1. cubic SrPdSi(0 0 1) surface (space group P2_13), 13.0 Å film: r2SCAN specific surface energy 1.15 J/m^2
2. CdHg2S2Se (space group Cmc21), (010) surface, 3.6 Å film: r2SCAN specific surface energy 0.21 J/m^2